A Si atom (bonded to 4 Si at 2.31 to 2.34 Å; 4.4 Å from the defect's centre; 7.7 Å into the Si from the interface) at interstitial H (charge -1; 9.0 Å into the Si from the interface) in a stack of SiO2/Si(001) under 1.5% biaxial compressive strain was studied in PBEsol ΔSCF on HSE06 geometries (remark: atoms' shifts narrowly missed their lab check; one small model of the interface; the frozen core made Si's shifts 12% too large in test molecules), where its Si 2p core-level shift relative to the same atom in the defect-free structure equals -0.27 eV, its initial-state Si 2p binding energy shift relative to the same atom in the defect-free structure equals -0.27 eV and its screening part of the defect-induced Si 2p core-level shift (same atom, with vs. without the defect) equals 0.00 eV.